Calculated properties

Compound; Case; Theory; Absorption edge at α = 10 μm⁻¹ [eV]; R(589 nm) [%]; Index of refraction n for 589 nm light; Imaginary part of the refractive index at 589 nm; Index of refraction n for 193 nm light; Imaginary part of the refractive index at 193 nm; experimental value
anorpiment (As₂S₃); at p = 0.5 GPa; r2SCAN+D3(BJ); 2.741; 25.98; 3.079; 0.005; 1.920; 1.954; As2S3 (amorphous) at ambient pressure: refractive index 2.41 (infrared)